Computed values

TiMnFePt (Pmmm), -1.2% uniaxial strain along [001] / AM05 / mean density of states in a window of roughly ±0.2 eV centred on EF 0.866 states/eV per atom / ⟨vF⟩ 2.572 10⁵ m/s / spin polarization near EF -27.84 % / largest local magnetic moment (spin contribution) 2.860 μB
KCdPS4 (I-4) / DFT-LDA / electron effective mass 0.55 m_e